Calculated properties

Crystal  Space group  Theory  Result
NiCo2PdTe6  R3  r²SCAN  number of 5s electrons per tellurium atom in filled states 1.9; EF-referenced center of mass of the occupied Te 5s partial DOS -11.82 eV; number of 5p electrons per tellurium atom in filled states 4.2; EF-referenced center of mass of the occupied Te 5p partial DOS -3.60 eV
Cs4Na2BiSb  P-6m2  r²SCAN+rVV10  number of 5s electrons per antimony atom in filled states 1.8; antimony 5s band centre (filled states only, valence band top at zero) -7.21 eV; number of 5p electrons per antimony atom in filled states 4.7; antimony 5p band centre (filled states only, valence band top at zero) -0.42 eV
KTlSe3  Cmc2_1  r²SCAN+rVV10  number of 3p electrons per potassium atom in filled states 6.0; potassium 3p band centre (filled states only, valence band top at zero) -13.56 eV; number of 6s electrons per thallium atom in filled states 1.9; thallium 6s band centre (filled states only, valence band top at zero) -4.84 eV; number of 6p electrons per thallium atom in filled states 1.0; number of 4p electrons per selenium atom in filled states 4.4
C20H28CuN10O8  P-1  r²SCAN+rVV10  number of 2p electrons per nitrogen atom in filled states 3.0; nitrogen 2p band centre (filled states only, valence band top at zero) -5.70 eV; number of 1s electrons per hydrogen atom in filled states 0.7; hydrogen 1s band centre (filled states only, valence band top at zero) -6.32 eV
LaYPt4Sn2  P-6m2  r²SCAN  number of 5d electrons per platinum atom in filled states 9.0; EF-referenced center of mass of the occupied Pt 5d partial DOS -3.34 eV; number of 5s electrons per tin atom in filled states 1.4; EF-referenced center of mass of the occupied Sn 5s partial DOS -8.17 eV; number of 5p electrons per tin atom in filled states 2.8; EF-referenced center of mass of the occupied Sn 5p partial DOS -3.61 eV
Cs2CuAl3F12  R-3m  r²SCAN  number of 5p electrons per cesium atom in filled states 5.9; cesium 5p band centre (filled states only, valence band top at zero) -9.86 eV; number of 3d electrons per copper atom in filled states 10; copper 3d band centre (filled states only, valence band top at zero) -0.30 eV; number of 3p electrons per aluminum atom in filled states 0.5; aluminum 3p band centre (filled states only, valence band top at zero) -9.34 eV
ThPtAl4Ge2  R-3m  r²SCAN  number of 6d electrons per thorium atom in filled states 2.7; EF-referenced center of mass of the occupied Th 6d partial DOS -3.10 eV; number of 5f electrons per thorium atom in filled states 0.5; EF-referenced center of mass of the occupied Th 5f partial DOS -1.94 eV; number of 5d electrons per platinum atom in filled states 9.0; EF-referenced center of mass of the occupied Pt 5d partial DOS -4.89 eV
La2Pd3AlSi4  P-4m2  r²SCAN  number of 3p electrons per aluminum atom in filled states 2.1; EF-referenced center of mass of the occupied Al 3p partial DOS -4.27 eV; number of 3p electrons per silicon atom in filled states 2.8; EF-referenced center of mass of the occupied Si 3p partial DOS -3.36 eV
K4HI2Cl  P2/m  r²SCAN+rVV10  number of 3p electrons per chlorine atom in filled states 5.8; chlorine 3p band centre (filled states only, valence band top at zero) -2.57 eV
Cs3PrNd2Te6  C2/m  r²SCAN+rVV10  number of 5p electrons per tellurium atom in filled states 4.8; tellurium 5p band centre (filled states only, valence band top at zero) -1.44 eV
Mg4RhAu3  P4/mmm  r²SCAN  number of 4d electrons per rhodium atom in filled states 8.9; EF-referenced center of mass of the occupied Rh 4d partial DOS -1.97 eV; number of 5d electrons per gold atom in filled states 9.8; EF-referenced center of mass of the occupied Au 5d partial DOS -5.05 eV
LaNi5As2  Immm  r²SCAN  number of 5d electrons per lanthanum atom in filled states 2.4; EF-referenced center of mass of the occupied La 5d partial DOS -2.95 eV; number of 4f electrons per lanthanum atom in filled states 0.2; EF-referenced center of mass of the occupied La 4f partial DOS -1.93 eV; number of 3d electrons per nickel atom in filled states 8.8; EF-referenced center of mass of the occupied Ni 3d partial DOS -1.99 eV
Y2AlSn  Amm2  r²SCAN  number of 4d electrons per yttrium atom in filled states 2.0; EF-referenced center of mass of the occupied Y 4d partial DOS -1.59 eV; number of 3p electrons per aluminum atom in filled states 2.4; EF-referenced center of mass of the occupied Al 3p partial DOS -1.99 eV; number of 5s electrons per tin atom in filled states 1.3; EF-referenced center of mass of the occupied Sn 5s partial DOS -7.75 eV
Fe2CoRh6  Fmmm  r²SCAN  number of 3d electrons per iron atom in filled states 6.5; EF-referenced center of mass of the occupied Fe 3d partial DOS -3.42 eV; number of 3d electrons per cobalt atom in filled states 7.6; EF-referenced center of mass of the occupied Co 3d partial DOS -2.70 eV; number of 4d electrons per rhodium atom in filled states 8.3; EF-referenced center of mass of the occupied Rh 4d partial DOS -2.86 eV
Y2Pt3AgGe4  P-4m2  r²SCAN  number of 4s electrons per germanium atom in filled states 1.4; EF-referenced center of mass of the occupied Ge 4s partial DOS -9.40 eV; number of 4p electrons per germanium atom in filled states 3.0; EF-referenced center of mass of the occupied Ge 4p partial DOS -3.92 eV
C24H16HgMn2N4S6Sb2  P-1  r²SCAN+rVV10  number of 5d electrons per mercury atom in filled states 9.9; mercury 5d band centre (filled states only, valence band top at zero) -7.03 eV; number of 2p electrons per carbon atom in filled states 2.6; carbon 2p band centre (filled states only, valence band top at zero) -6.38 eV; number of 5s electrons per antimony atom in filled states 1.8; antimony 5s band centre (filled states only, valence band top at zero) -8.82 eV
C6H9F6NdO9  P-1  r²SCAN+rVV10  number of 2p electrons per oxygen atom in filled states 4.8; oxygen 2p band centre (filled states only, valence band top at zero) -2.96 eV; number of 2p electrons per fluorine atom in filled states 5.2; fluorine 2p band centre (filled states only, valence band top at zero) -4.60 eV
BaMnMo2O8  R-3  r²SCAN+U  number of 2p electrons per oxygen atom in filled states 4.8; oxygen 2p band centre (filled states only, valence band top at zero) -3.40 eV
C12H15NO4  P-1  r²SCAN+rVV10  number of 2p electrons per carbon atom in filled states 2.8; carbon 2p band centre (filled states only, valence band top at zero) -5.26 eV; number of 1s electrons per hydrogen atom in filled states 0.6; hydrogen 1s band centre (filled states only, valence band top at zero) -5.33 eV; number of 2p electrons per oxygen atom in filled states 4.4; oxygen 2p band centre (filled states only, valence band top at zero) -4.73 eV
Fe5Co3  I4/mmm  r²SCAN  number of 3d electrons per iron atom in filled states 6.7; EF-referenced center of mass of the occupied Fe 3d partial DOS -2.85 eV; number of 3d electrons per cobalt atom in filled states 7.8; EF-referenced center of mass of the occupied Co 3d partial DOS -2.67 eV
Sn2SbO6  P42/mnm  r²SCAN  number of 5p electrons per antimony atom in filled states 1.2; EF-referenced center of mass of the occupied Sb 5p partial DOS -7.47 eV; number of 2p electrons per oxygen atom in filled states 5.0; EF-referenced center of mass of the occupied O 2p partial DOS -5.72 eV
BaSi2O5  Pnma  r²SCAN  number of 5p electrons per barium atom in filled states 5.9; barium 5p band centre (filled states only, valence band top at zero) -10.02 eV; number of 3p electrons per silicon atom in filled states 0.9; silicon 3p band centre (filled states only, valence band top at zero) -4.18 eV; number of 2p electrons per oxygen atom in filled states 5.2; oxygen 2p band centre (filled states only, valence band top at zero) -2.18 eV
YPdCuSn  F-43m  r²SCAN  number of 4d electrons per yttrium atom in filled states 2.3; EF-referenced center of mass of the occupied Y 4d partial DOS -2.65 eV; number of 4d electrons per palladium atom in filled states 9.3; EF-referenced center of mass of the occupied Pd 4d partial DOS -3.24 eV; number of 3d electrons per copper atom in filled states 9.8; EF-referenced center of mass of the occupied Cu 3d partial DOS -3.11 eV
ScCo6P4  P-6m2  r²SCAN  number of 3d electrons per scandium atom in filled states 2.0; EF-referenced center of mass of the occupied Sc 3d partial DOS -3.37 eV; number of 3d electrons per cobalt atom in filled states 7.9; EF-referenced center of mass of the occupied Co 3d partial DOS -2.43 eV; number of 3p electrons per phosphorus atom in filled states 3.7; EF-referenced center of mass of the occupied P 3p partial DOS -5.63 eV